Calculated properties

enol tautomer of hexafluoroacetylacetone adsorbed on a bare aluminum (111) surface, coverage 0.91 per nm², intact / vdW-DF2 / shortest bond from adsorbate O to surface Al: 1.81 Å